First-principles data

## NiAg3Al6 (space group P-3m1)
PBEsol results
DOS near E_F (about ±0.4 eV): 0.267 states/eV per atom
mixing enthalpy with respect to P-3m1 Ag2Al3 and P-3m1 Ni2Al3: 14.39 meV per atom